Simulation summary

Calculations on Ta2Cu (301) (space group I4/mcm) with r2SCAN yield an E_surf of 2.80 J/m².
With r2SCAN+rVV10, we obtain for La2CdO2Se2 (space group P42/nmc) a B0 of 72 GPa.
With r2SCAN+rVV10, we obtain for TiSnS3 (space group Pnma) a theoretical VBM–CBM gap of 0.38 eV.
Experiment gives Ag (Fm-3m) a density of 10.5 g/cm³ (pure) and a cohesive energy of 284 kJ/mol (heat of sublimation). Calculations on Ag (spin-restricted) with r2SCAN yield a mass per unit volume of 10.36 g cm⁻³, a crystal binding energy relative to isolated atoms of 2.87 eV per atom and a DOS at the Fermi level of 0.259 per eV per atom.
Calculations on BaMg2F6 (space group Pnma) with HSE06 yield a theoretical VBM–CBM gap of 9.09 eV.
With r2SCAN+rVV10, we obtain for BaAl5 (21-31) (space group P6/mmm) an E_surf of 0.92 J/m².
Calculations on NdH2Br (space group R-3m) with r2SCAN+rVV10 yield a cell volume per atom of 17.4 Å^3/atom.
Calculations on Li2BaSi (space group Pmmn) with r2SCAN+rVV10 yield a shear modulus μ of 17 GPa and a modulus of elasticity of 42 GPa.
Calculations on the (201) surface of LuB4 (space group P4/mbm) with r2SCAN+rVV10 yield a workfunction of 3.99 eV.
Calculations on Li2ZrO3 (space group C2/m) with r2SCAN yield a shear modulus μ of 45 GPa and a modulus of elasticity of 117 GPa.
Calculations on Li60BiTa11O60 (space group C2/m) with r2SCAN yield a formation energy of -2.47 eV per atom.
With r2SCAN+rVV10, we obtain for Hg3In2Se6 (space group C2) a net magnetic moment μ of 0.00 μ_B/atom.
Calculations on LaIr2Ge2 (space group P4/nmm) with r2SCAN yield a minimum anti-site pair energy of 1.75 eV.
With r2SCAN+rVV10, we obtain for ordered GaSb0.125As0.875 (space group F-43m) an elongation of the crystal's equilibrium form of 1, an equilibrium crystal shape (ECS) flatness of 1, a percentage of total facet area from the dominant form in the equilibrium morphology of 86 %, an area-averaged γ of the equilibrium crystal shape (ECS) of 0.823 J/m², a nanoparticle formation energy (size 5 nm) of -0.239 eV per atom and a sphericity of the equilibrium crystal shape of 0.93.
With r2SCAN, we obtain for AgCrHfS4 (101) (space group Imma) an E_surf of 0.68 J/m².
Calculations on Sr8LuMn15Sb16 (space group Cm) with r2SCAN+rVV10 yield a B0 of 46 GPa.
With r2SCAN, we obtain for SrNiP (space group P-6m2) a B0 of 85 GPa.
With RPA, on RPBE's structures, we obtain for the (001) surface of TaNb2Au (space group Cmmm) a CO adsorption energy (RPA) of -0.88 eV.
With r2SCAN, we obtain for CeThSi4 (space group I-4m2) a cell volume per atom of 20.4 Å^3/atom.
With r2SCAN, we obtain for the point defect Se_i in Ti2InN (space group P63/mmc) (remark: with one N atom pushed out of its site) a relaxation volume Ω_rel of an interstitial selenium atom of 33.1 Å3.
Calculations on SrZrP2 (space group R-3m) with RPA on RPBE's orbitals, for r2SCAN's lowest face yield a RPA surface energy of 0.75 J/m².
With r2SCAN+rVV10, we obtain for Ag2TeBr6 (space group P21/c) a mass per unit volume of 5.48 g cm⁻³, an energy relative to competing phases of 20 meV atom⁻¹ and a crystal binding energy relative to isolated atoms of 2.37 eV per atom.
Calculations on CuCdAlS3 (space group Cm) with HSE06 yield a formation energy of -0.89 eV per atom.
Calculations on powellite (CaMoO4) with a search for hops corrected in HSE06 (with a learned potential, which alone relaxed some or all structures) yield a copper interstitial migration energy along the most favorable pathway (HSE06) of 1.12 eV.
Calculations on TaNiB2 (space group Pnma) with r2SCAN (remark: −0.63 eV on another face) yield a hydrogen adsorption energy calculated with the r²SCAN functional of -1.02 eV.
Calculations on NbS (space group P-6m2) with r2SCAN yield a net magnetic moment μ of 0.00 μ_B/atom.
With r2SCAN+D4, we obtain for ZrSeS (space group P3m1) a theoretical isolated monolayer bandgap of 1.09 eV.
Calculations on the (201) surface of Ti3Ge2 (space group P4/mbm) with r2SCAN yield a workfunction of 4.39 eV.
With r2SCAN, we obtain for PdBe3 (213) (space group I4/mmm) a workfunction of 4.80 eV.
Calculations on Hf3Rh4 (14-50) (space group R-3) with r2SCAN yield an E_surf of 1.93 J/m².
Calculations on Y2CuTe (space group Cmcm) with r2SCAN+rVV10 yield a B0 of 69 GPa.
Calculations on ErMnNi4 (space group F-43m) with r2SCAN yield a shear modulus μ of 65 GPa and a modulus of elasticity of 170 GPa.